When a short-circuited Pt(111)/wurtzite Al0.67Sc0.33N(0001)/Pt(111) capacitor (8 cation planes thick, ordered alloy with zigzag chains of the rarer cation, fcc Pt strained to fit the film, single domain, with In in place of all the outermost cations at its top interface) is calculated with spin-polarized r²SCAN+rVV10 on geometries relaxed without spin (remark: not checked against measurements; an interface reacted), the energy difference between polarization states (up minus down) is -1.67 J/m^2.
When a tetragonal P4mm PbZr0.5Ti0.5O3(001) ferroelectric capacitor with Al(001) electrodes under short-circuit boundary conditions (16 cation planes thick, ending in (Zr,Ti)O2 below and PbO above, ordered alloy, fcc Al strained to fit the film, abrupt single-domain model) is calculated with PBEsol on r²SCAN+rVV10 geometries (remark: not checked against measurements; an electrode reconstructed), the energy difference between polarization states (up minus down) is -0.97 J/m^2.
We ran PBEsol on r²SCAN+rVV10 geometries on a shorted capacitor of wurtzite AlN (0001) between Ru(0001) electrodes (8 cation planes thick, hcp Ru strained to fit the film, abrupt single-domain model, with 1/3 N removed for each outermost cation at its top interface) (remark: not checked against measurements) and found that its energy difference between polarization states (up minus down) is 0.36 J/m^2.
We ran RPBE on r²SCAN+rVV10 geometries on a shorted capacitor of wurtzite Al0.67Sc0.33N (0001) on Mo(110) and under Ru(0001) (8 cation planes thick, ordered alloy with zigzag chains of the rarer cation, bcc Mo and hcp Ru strained to fit the film, abrupt single-domain model) (remark: not checked against measurements; an energy is sensitive to the k-mesh) and found that its energy difference between polarization states (up minus down) is -0.61 J/m^2.
When an MFM capacitor at V = 0 (film: Pca21 Hf0.5Zr0.5O2 (111), both electrodes: Ru (0001)) (6 cation planes thick, ordered alloy, hcp Ru strained to fit the film, abrupt single-domain model, polarization counted from cubic fluorite, with In in place of all the outermost cations and 1/2 O removed for each outermost cation at its top interface) is calculated with PBEsol with a finer k-mesh on r²SCAN+rVV10 geometries (remark: not checked against measurements), the energy difference between polarization states (up minus down) is -0.60 J/m^2.
When an MFM capacitor at V = 0 (film: Pca21 ZrO2 (001), both electrodes: W (110)) (8 cation planes thick, bcc W strained to fit the film, abrupt single-domain model, polarization counted from cubic fluorite, with 1 O removed for each outermost cation at its top interface) is calculated with spin-polarized r²SCAN+rVV10 on geometries relaxed without spin (remark: not checked against measurements), the energy difference between polarization states (up minus down) is 0.43 J/m^2.
We ran r²SCAN+rVV10 on a wurtzite Al0.67Sc0.33N(0001) film sandwiched between Ti-terminated TiN(111) electrodes under short-circuit conditions (8 cation planes thick, ordered alloy with zigzag chains of the rarer cation, rock-salt TiN strained to fit the film, abrupt single-domain model, with 1 N removed and 1 O added for each outermost cation at its top interface) (remark: not checked against measurements; the electrode is strained by up to 5.6%) and found that its energy difference between polarization states (up minus down) is -0.98 J/m^2 and its voltage on the top electrode that equalizes the depths of the two ferroelectric wells, to first order is 0.46 V.
We ran spin-polarized r²SCAN+rVV10 on geometries relaxed without spin on a shorted capacitor of polar (Pca21) ZrO2 (001) between Ti-ended TiN(111) electrodes (8 cation planes thick, rock-salt TiN strained to fit the film, abrupt single-domain model, polarization counted from cubic fluorite, with 1 O removed for each outermost cation at its top interface) (remark: not checked against measurements) and found that its energy difference between polarization states (up minus down) is -0.17 J/m^2.
When polar o-phase (Pca21) Hf0.5Zr0.5O2(001) with RuAl(110) top and bottom contacts shorted together (8 cation planes thick, ordered alloy, CsCl-type RuAl strained to fit the film, abrupt single-domain model, polarization counted from cubic fluorite, with 1/2 O removed for each outermost cation at its top interface) is calculated with PBEsol with a finer k-mesh on r²SCAN+rVV10 geometries (remark: not checked against measurements), the energy difference between polarization states (up minus down) is 0.10 J/m^2.
We ran r²SCAN+rVV10 on a shorted capacitor of tetragonal (P4mm) PbTiO3 (001) between Co-ended CoAl(001) electrodes (16 cation planes thick, ending in TiO2 below and PbO above, CsCl-type CoAl strained to fit the film, abrupt single-domain model) (remark: not checked against measurements) and found that its energy difference between polarization states (up minus down) is 0.38 J/m^2.
When a zero-bias junction of FE Hf0.5Zr0.5O2(001) (Pca2_1) with Ti-terminated TiN(111) on both sides (8 cation planes thick, ordered alloy, rock-salt TiN strained to fit the film, abrupt single-domain model, polarization counted from cubic fluorite, with Al in place of the metal of the electrode's first plane at its top interface) is calculated with RPBE on r²SCAN+rVV10 geometries (remark: not checked against measurements), the energy difference between polarization states (up minus down) is 0.18 J/m^2.
When a shorted capacitor of tetragonal (P4mm) PbTiO3 (001) on SrO-ended SrRuO3(001) and under Pd(001) (17 cation planes thick, ending in TiO2, cubic perovskite SrRuO3 and fcc Pd strained to fit the film, abrupt single-domain model) is calculated with RPBE on r²SCAN+rVV10 geometries (remark: not checked against measurements), the energy difference between polarization states (up minus down) is 0.76 J/m^2.
We ran LDA on r²SCAN+rVV10 geometries on a tetragonal P4mm PbZr0.5Ti0.5O3(001) ferroelectric capacitor with Pd(001) electrodes under short-circuit boundary conditions (16 cation planes thick, ending in (Zr,Ti)O2 below and PbO above, ordered alloy, fcc Pd strained to fit the film, single domain) (remark: not checked against measurements; an interface reacted) and found that its energy difference between polarization states (up minus down) is -0.81 J/m^2.